Computed values

* RuAl (CsCl prototype), Σ3 (112)[1-10] symmetric tilt grain boundary, Si on Ru site, area per solute atom of 0.87 nm²: RPBE (remark: not checked against measurements) minimum segregation energy over all sites, relative to a substitutional site in bulk RuAl (negative if bound) -0.83 eV
* Cu substituting for Ru at the metastable form of the coincidence interface of RuAl(110) with O-terminated α-quartz SiO2(0001), one solute atom per 1.26 nm², matched at 10:6 surface cells, rotated by 0°, SiO2 strained by 1.1% and -1%: RPBE (remark: not checked against measurements; an idealized interface, with no sites tried inside the SiO2; the partner has distorted; the clean interface may be only metastable; the host has moments that may be an artifact; the interface was relaxed in a higher electronic state; the solute relaxes over 1 Å off that site) minimum segregation energy over all sites, relative to a substitutional site in bulk RuAl (negative if bound) -1.28 eV
* P replacing Ru at the coincidence heterointerface of RuAl(110) and the Ti-terminated (111) face of TiN, solute in place of Ru, 1.5 Å away from the interface plane, areal density one solute per 1.64 nm², 13:21 cell matching, rotation angle 11.3°, TiN in-plane strains of 1.7% and -1.2%: r²SCAN (remark: not checked against measurements; an idealized interface, with no sites tried inside the TiN; the solute has traded sites with a host atom; the solute relaxes over 1 Å off that site) ΔE_seg from a substitutional site in bulk RuAl (negative = attractive) -0.89 eV